{"formula": "Co6BSiGe", "sg": "P-6", "xc": "DFT-r2SCAN", "remark": "doubtful", "energy of mixing from Co6BSi2 and Co6BGe2 in the P-62m structure [meV/atom]": 0.911}